Crystal  Symmetry  Case  lab value  Theory  Remark  Result
CaLaCo4  F-43m  neutral Ca vacancy, 24-site supercell  -  HSE12  doubtful: the run may have ended in a false, metastable or unconverged electronic or spin state  electronic DOS in a window of about ±0.4 eV centered on the Fermi energy 0.334 states/eV per atom; spin polarisation near the Fermi level -3.30 %; cell spin magnetic moment 23.33 Bohr magnetons; max. atomic spin moment m_s 2.211 Bohr magnetons
TiNbAl2  I-4m2  Sn substituting for Al (site 1 of 2), 1 in 18  -  DFT (PBEsol)  -  electronic DOS in a window of about ±0.4 eV centered on the Fermi energy 0.667 states/eV per atom
IrAgCu6  P4/mmm  Ag-site Mg, site fraction 1/4  -  DFT (PBEsol)  -  electronic DOS in a window of about ±0.4 eV centered on the Fermi energy 0.579 states/eV per atom
Pd3Pt2NiGe3  Pm  Pt-site Ir (4-fold site), site fraction 1/8  -  TM  -  electronic DOS in a window of about ±0.4 eV centered on the Fermi energy 0.308 states/eV per atom
2H-niobium disulfide  P63/mmc  -  -  hybrid DFT (HSE06)  doubtful: a missing or small moment may come from starting with too little spin, or none  electronic DOS in a window of about ±0.4 eV centered on the Fermi energy 0.613 states/eV per atom
Hf8C5N3  R-3m  neutral C vacancy (site 2 of 3), 32-site supercell  -  DFT (r2SCAN)  -  electronic DOS in a window of about ±0.4 eV centered on the Fermi energy 0.213 states/eV per atom
Ca6RhPt  Amm2  neutral Ca vacancy (site 1 of 4), 24-site supercell  -  TM  -  electronic DOS in a window of about ±0.4 eV centered on the Fermi energy 0.622 states/eV per atom
Nb3MoAl2C2  P3m1  Nb-site Cr (site 1 of 3), site fraction 1/12  -  rev-vdW-DF2  -  electronic DOS in a window of about ±0.4 eV centered on the Fermi energy 0.452 states/eV per atom
Ca3Ag2Al7  R-3m  neutral Ca vacancy (16-fold site), 48-site supercell  -  DFT (r2SCAN)  -  electronic DOS in a window of about ±0.4 eV centered on the Fermi energy 0.376 states/eV per atom
YTi2Al4  I4/mmm  neutral N at an interstitial site, 28-site supercell  -  r2SCAN+rVV10  -  electronic DOS in a window of about ±0.4 eV centered on the Fermi energy 0.722 states/eV per atom
Mg3CdHf4Bi4  Amm2  -  -  DFT (r2SCAN)  -  electronic DOS in a window of about ±0.4 eV centered on the Fermi energy 0.432 states/eV per atom; mixing enthalpy with respect to I4/mmm MgHfBi and I4/mmm CdHfBi 2.410 meV per atom
TiTa2Si6  C222  -  -  DFT (LDA)  -  electronic DOS in a window of about ±0.4 eV centered on the Fermi energy 0.272 states/eV per atom
cubic tantalum carbide  -  Ta-site In, site fraction 1/27  -  DFT (LDA)  -  electronic DOS in a window of about ±0.4 eV centered on the Fermi energy 0.288 states/eV per atom
B2 MnPd  -  -  MnPd (CuAuI type, P4/mmm): ordered moment 4.4 μB (for Mn, 298 K, neutron diffraction)  DFT (r2SCAN)  -  electronic DOS in a window of about ±0.4 eV centered on the Fermi energy 0.474 states/eV per atom; max. atomic spin moment m_s 4.281 Bohr magnetons
Hf2Zr2C3O  R-3m  O-site S, site fraction 1/4  -  BEEF-vdW  -  electronic DOS in a window of about ±0.4 eV centered on the Fermi energy 0.308 states/eV per atom
NbSn2Se6  C2/m  -  -  r2SCAN+D3(BJ)  -  electronic DOS in a window of about ±0.4 eV centered on the Fermi energy 0.276 states/eV per atom
AlB2-type YB2  P6/mmm  -  -  TM  -  electronic DOS in a window of about ±0.4 eV centered on the Fermi energy 0.321 states/eV per atom
Heusler-type trimanganese silicide  -  Si-site Na, site fraction 1/8  -  DFT (r2SCAN)  -  electronic DOS in a window of about ±0.4 eV centered on the Fermi energy 0.660 states/eV per atom; spin polarisation near the Fermi level -27.36 %; cell spin magnetic moment 70.73 Bohr magnetons; max. atomic spin moment m_s 3.358 Bohr magnetons
Ta2AlC MAX phase  -  Ta-site In, site fraction 1/16  -  DFT (r2SCAN)  -  electronic DOS in a window of about ±0.4 eV centered on the Fermi energy 0.281 states/eV per atom
Hf2TaNbC4  I4/mmm  -  -  BLYP  -  electronic DOS in a window of about ±0.4 eV centered on the Fermi energy 0.285 states/eV per atom
Zr10MnSb5  C2  -  -  hybrid DFT (HSE06)  -  electronic DOS in a window of about ±0.4 eV centered on the Fermi energy 0.564 states/eV per atom; spin polarisation near the Fermi level -5.15 %; max. atomic spin moment m_s 4.175 Bohr magnetons
EuIrAl4Si2  P4/mmm  Ir-site Mn, site fraction 1/4  -  DFT (r2SCAN)  doubtful  electronic DOS in a window of about ±0.4 eV centered on the Fermi energy 0.512 states/eV per atom; cell spin magnetic moment 29.43 Bohr magnetons
CaAu2In  Fm-3m  neutral Ca-on-Au antisite, 32-atom cell  -  SCAN+rVV10  -  electronic DOS in a window of about ±0.4 eV centered on the Fermi energy 0.380 states/eV per atom
Au4Ag2LiCd2  Cm  -  -  r2SCAN+D4+SOC  -  electronic DOS in a window of about ±0.4 eV centered on the Fermi energy 0.264 states/eV per atom